Computed values

compound; case; method; remark; result
stepped Cl-covered Si(001)-(2×1) with SB steps of the rebonded type; "reaction H2(g) + Cl* → H* + HCl(g) (exchange with a surface group; the two bonds swap partners) at a surface Si atom that is rebonded to a step, in-plane supercell area 4.73 nm²"; r2SCAN+rVV10; -; "ZPE contribution to the surface reaction barrier E_a, referenced to the adsorbed reactant 0.02 eV; ZPE contribution to the saddle-point energy relative to the separated reactants 0.08 eV; ΔZPE_ads before reaction 0.07 eV; ZPE(separated products) − ZPE(separated reactants) 0.08 eV"
a-SiO2 with a surface fluorine concentration of 4.1 at./nm²; "etch step (*O)SiF3 + HF(g) → *OH + SiF4(g) (HF breaking the last Si-O back bond; once the site has reacted with 1 HF), Si site with initial Si-F bond lengths of 1.56, 1.57 and 1.57 Å and Si-O of 1.61 Å, cleavage of the 1.61 Å bond, 1.45 nm² surface cell"; r2SCAN+rVV10; "one patch of a glass that a learned potential made; one site of one small amorphous model; the surface is metastable, as it has a lower form"; "zero-point contribution to the activation barrier measured from the adsorbed reactant -0.05 eV; vibrational zero-point correction to the saddle-point energy relative to the infinitely separated reactants 0.01 eV; ZPE correction to E_ads (before reaction) 0.05 eV; ΔE_ZPE (separated reactants → separated products) 0.07 eV"